r2SCAN+rVV10 predicts that orthorhombic La$_5$In$_2$Bi$_2$ (space group Cmce) has a magnitude of the Bi quadrupole coupling constant of 99.9 MHz and a highest-frequency Bi NQR line of 16.1 MHz.
r²SCAN predicts that rhombohedral CaNi$_2$RuGa$_4$ (space group R$\bar{3}$m) has a magnitude of the Ni quadrupole coupling constant of 0.837 MHz, a highest-frequency Ni NQR line of 0.418 MHz, a principal component of the electric field gradient at the ruthenium site of -1.86 ×10²¹ V/m², a Ru-site field-gradient asymmetry parameter of 0.00, a magnitude of the Ru quadrupole coupling constant of 20.7 MHz and a highest-frequency Ru NQR line of 6.20 MHz.
r2SCAN+rVV10 gives triclinic C$_{12}$H$_{15}$Cl$_2$CoN$_4$O (space group P$\bar{1}$) a magnitude of the O quadrupole coupling constant of 8.64 MHz and a highest-frequency O NQR line of 2.34 MHz.
r²SCAN gives orthorhombic BaCaPtSi$_3$ (space group Fmmm) a magnitude of the Ca quadrupole coupling constant of 1.38 MHz and a highest-frequency Ca NQR line of 0.292 MHz.
r2SCAN+rVV10 predicts that monoclinic BaAsSe$_2$ (space group C2) has a magnitude of the As quadrupole coupling constant of 139 MHz and a highest-frequency As NQR line of 71.7 MHz.
r2SCAN+rVV10 predicts that monoclinic AlAsBr$_6$ (space group C2/m) has a magnitude of the As quadrupole coupling constant of 130 MHz and a highest-frequency As NQR line of 71.4 MHz.
r²SCAN gives trigonal TlPdTeO$_6$ (space group P$\bar{3}$1c) a magnitude of the O quadrupole coupling constant of 8.84 MHz and a highest-frequency O NQR line of 2.63 MHz.
r²SCAN gives CaPtSb (space group Pnma) a magnitude of the Sb quadrupole coupling constant of 138 MHz and a highest-frequency Sb NQR line of 41.4 MHz.